Simulation summary

## amorphous ternary oxide containing indium and gallium in a mole ratio of 1 to 5, O atom (bonded to 1 In and 2 Ga; 2.97 Å from the defect) at an O vacancy (charge +2; the missing O was bonded to 1 In and 2 Ga; nearest metals Ga at 2.2 Å, In at 2.3 Å, Ga at 2.7 Å, Ga at 2.9 Å and Ga at 3.3 Å)
r²SCAN results
remark: such values missed their lab check; a learned potential made the glass
¹⁷O QCC (C_Q): 3.68 MHz
asymmetry parameter of the nuclear quadrupole interaction: 0.83

## Si–O bond cleavage in SiF3-OSiH3 (a cluster model of SiO2) by H3PO4 together with H3O⁺ in aqueous solution, associative mechanism, 3 additional explicit waters, preformed etchant complex at 1 mol/L
B3LYP-D4/C-PCM results
remark: this method missed its lab check; rough, as its top isn't a saddle
ΔG at 25 °C from the lower to the upper of the two points defining the ωB97M-V barrier: 51.6 kJ mol⁻¹

## amorphous indium gallium zinc oxide with an atomic ratio of In:Ga:Zn = 2:3:1, O atom (bonded to 3 In and 1 Ga at 2.00 to 2.37 Å), melt-quench model no. 6, without defects
LAK on r2SCAN geometries results
remark: such values missed their lab check; a learned potential made the glass
¹⁷O QCC (C_Q): 2.36 MHz

## Cl-decorated O vacancy near the interface of amorphous HfO2 on amorphous SiO2, 0.3 Å into the a-HfO2 from interface 1
HSE results
remark: one site in one model; a lower structure may be missing; not checked against measurements
passivation energy with respect to molecular Cl2 for E_F at midgap of amorphous HfO2 (exothermic < 0): -1.69 eV
passivation reaction energy with HCl as source and 1/2 H2 as by-product, E_F at mid-gap of amorphous HfO2 (negative if exothermic): -0.71 eV

## gaseous ZnMe(vinyl), name: methyl(vinyl)zinc
G0W0@ωB97X-D3(BJ)//ωB97X-D3(BJ) results
remark: not checked against measurements
BE of occupied level 2 (levels counted from the highest, degeneracies grouped): 10.0 eV
BE of occupied level 3 (levels counted from the highest, degeneracies grouped): 11.3 eV
BE of occupied level 4 (levels counted from the highest, degeneracies grouped): 13.5 eV
BE of occupied level 5 (levels counted from the highest, degeneracies grouped): 13.7 eV
BE of occupied level 6 (levels counted from the highest, degeneracies grouped): 15.2 eV
BE of occupied level 7 (levels counted from the highest, degeneracies grouped): 16.7 eV

## Co occupying W sites at the (211) twin boundary of C11b WSi2, replacing W at the most compressed boundary site, coverage of one solute atom per 0.85 nm²
r²SCAN results
remark: not checked against measurements
E_seg relative to a substitutional site in bulk WSi2 (negative if bound): -0.45 eV

## unsupported (10-10) nanosheet of 6 cation layers taken from the wurtzite polymorph of AlN (P6_3mc), p(3×2), clean surfaces, 1 Y on Al sites per 92 Å², dopants one cation layer below the surface
PBEsol on r2SCAN+rVV10 geometries results
remark: the same calculation in r2SCAN+rVV10 missed its lab check
Y segregation energy relative to the slab centre (negative if favourable): -0.329 eV per Y

## a CuInP2S6-type monolayer of CuLaP2Se6, relaxed from a polar start, dipole pointing up
r2SCAN+rVV10 results
remark: this method missed its lab check; another form is lower than the polar one
height of the mobile cation above the layer's middle: 1.247 Å

## germanium (100)-(2×1) surface with one OH group and one hydrogen atom per dimer and the groups lined up on one side of the row, band of the Ge-O stretch of OH bonded to Ge (4 modes per cell) at the reacting site before the step O-H* + HfCl4 → O-HfCl3* + HCl, 1.3 nm² per periodic cell
GGA-PBEsol results
remark: not checked against measurements; rough, from few k-points
in-plane IR intensity per cell (x + y): 110 km/mol

## amorphous ternary oxide containing gallium and zinc in a mole ratio of 2 to 1, O atom (bonded to 3 Ga and 1 Zn at 1.88 to 2.14 Å), melt-quench model no. 4, without defects
r2SCAN with semicore states results
remark: such values missed their lab check; a learned potential made the glass
¹⁷O QCC (C_Q): 2.56 MHz

## amorphous In-Ga-Zn oxide (In:Ga:Zn = 1:1:2), Ga atom (with a share of the trapped electrons; neighbours O at 1.90, 1.92 and 1.93 Å; nearest metal Ga at 2.54 Å; 1.48 Å from the defect) at an O vacancy (charge 0; the missing O was bonded to 2 Ga and 1 Zn; nearest metals Ga at 1.5 Å, Ga at 1.7 Å, Zn at 2.0 Å, Zn at 3.5 Å and Ga at 3.6 Å)
r²SCAN results
remark: such values missed their lab check; a learned potential made the glass
quadrupole interaction constant C_Q of the ⁷¹Ga nucleus: -21.8 MHz
asymmetry parameter of the nuclear quadrupole interaction: 0.39

## aqueous cleavage of the Si-Si bond of SiH-Si at a corner of a ten-atom cage cut from silicon and capped with H, as on a (111) face (a cluster model of silicon) by water (helped by H3PO4), associative pathway, 3 additional explicit waters, etchant concentration 1 mol/L
ωB97M-V/C-PCM//B3LYP-D4 results
remark: this method missed its lab check
effective activation Gibbs energy at 25 °C (maximum rise above the lowest preceding minimum, reactants included): 169.6 kJ mol⁻¹
base-10 logarithm of the per-bond Eyring rate in s⁻¹ at 25 °C and an etchant concentration of 1 mol L⁻¹: -16.9

## 6-atom Mn cluster on clean beta-phase Si3N4(0001), lowest-energy structure found, unreacted with the surface
HSE06+D3(BJ)//r2SCAN+rVV10 results
remark: the same calculation in r2SCAN+rVV10 missed its lab check; the program warned about an electronic state; the surface is metastable, as it has a lower form; the flat form isn't level
E_b = [n E_adatom/slab − E_cluster/slab − (n − 1) E_slab]/n: -0.73 eV
binding energy per atom relative to free atoms (positive = bound): 3.42 eV
E_4 + E_2 − E_N (adsorbed clusters, N the total number of atoms): -1.09 eV

## amorphous indium gallium zinc oxide with an atomic ratio of In:Ga:Zn = 1:4:1, 13 O atoms (those within 4 Å of the defect) at an O vacancy (charge +2; the missing O was bonded to 1 In, 1 Ga and 1 Zn; nearest metals Ga at 2.0 Å, Zn at 2.3 Å, In at 2.8 Å, Ga at 3.1 Å and Zn at 3.1 Å)
r²SCAN results
remark: not checked against measurements; a learned potential made the glass; includes a lasting rearrangement of the glass; without the cell's charged background, about 0.2 eV higher per unit of positive charge
mean initial-state ΔE_B(O 1s) relative to the same atoms with no defect: 0.14 eV

## pre-reaction complex of the gas-phase protonolysis VOCl3 + (CH3)2NNH2 → VO(CH3N(CH3)NH)Cl2 + HCl, multiplicity: singlet
PBE0-D3(BJ)//ωB97X-D3(BJ) results
remark: not checked against measurements
enthalpy change from the free reactants at 298 K: -64.3 kJ mol⁻¹

## wurtzite gallium(III) nitride (space group P6_3mc), substitutional manganese impurity at the gallium site neighboring a substitutional scandium impurity at the gallium site, charge -1, spin 5/2, about Cs symmetry, nucleus: Sc with 4 N at 2.02 to 2.07 Å, part of the defect, 3.2 Å from the atom with the most spin
r2SCAN on HSE06 geometries results
remark: not checked against measurements
⁴⁵Sc quadrupolar coupling constant C_Q: 7.98 MHz

## OH-terminated α-cristobalite SiO2(101) with 4.9 single Si-OH groups per nm², band of the Si-Cl stretch of Cl bonded to Si (one mode per cell) at the reacting site after the step O-SiMe3* + SiH2Cl2 → O-SiH2Cl* + SiMe3Cl (earlier: SiMe3(NMe2) binds at O-H and loses NMe2 as HNMe2), 1.6 nm² per periodic cell
r2SCAN+rVV10 results
remark: not checked against measurements; the product may have lower forms
IR intensity per cell from the dynamic dipole normal to the surface: 4.3 km/mol

## the gas-phase dissociative electron attachment e⁻ + TiEt4 → TiEt3⁻ (rearranged) + C2H5
ωB97M-V//ωB97X-D3(BJ) results
remark: not checked against measurements; a ground state's spin is unsure
E_th (thermochemical, 0 K): 2.03 eV

## 4H-silicon carbide (space group P6_3mc), substitutional magnesium impurity at the silicon site neighboring a substitutional phosphorus impurity at the silicon site, 4H polytype, charge -1, on the Si site with 4 C at 1.88 to 1.89 Å, atom: C with 1 P at 1.73 Å, 2 Si at 1.85 to 1.86 Å and 1 Mg at 2.11 Å, 1.7 Å from the defect
r²SCAN results
net Bader charge on C in the ground state: -2.55 e
Bader charge difference Δq of C (defective minus pristine crystal): 0.18 e

## fragmentation of SiH3N(C(CH3)(NCH(CH3)2))(CH(CH3)2) adsorbed on Cu(111) into the surface species SiH3 and N,N'-diisopropylacetamidinate, iPr-amd: N,N'-diisopropylacetamidinate
rev-vdW-DF2 results
remark: not checked against measurements; a lower, chelated state may have been missed
energy change of the surface reaction, each species adsorbed on its own: -0.10 eV

## Langmuir–Hinshelwood step RuCl* + H* → Ru* + HCl* on the Al/Ru-terminated (110) face of RuAl
RPBE//rev-vdW-DF2 results
remark: this method puts whole depositions too far uphill
energy change of the surface reaction, each species adsorbed on its own: 1.99 eV

## 2H-MoTe2 (P63/mmc) with O on 2.08% of the Te sites (5.4×10²⁰ cm⁻³), bulk layered crystal, periodic array of neutral dopants, at the undoped r2SCAN+rVV10 lattice, site symmetry 3m
r2SCAN+rVV10 results
remark: not checked against measurements
average bond length around O: 2.066 Å
off-centre displacement of oxygen: 0.89 Å
average first-shell distance around the replaced atom in the undoped lattice: 2.722 Å

## V_N defect in the interface region of Si2N2O on Si(001), at a depth of 0.4 Å in amorphous Si2N2O from interface 1, 3-fold coordinated by Si
TASK results
remark: one site in one model; shallow levels aren't counted
charge state of lowest formation energy over the whole Si band gap: 1 e

## bare Ru(0001), band of the C-O stretch of O bonded to C and Ru (one mode per cell) at the reacting site after the step CoCp(CO)2 → Co(C5H5)(CO)* + CO*, 1.0 nm² cell
r2SCAN+rVV10 results
remark: such values missed their lab check in r2SCAN+rVV10; the product may have lower forms
vibrational frequency in the harmonic approximation: 1483 cm-1
harmonic vibrational frequency upon H-to-D isotopic substitution: 1483 cm-1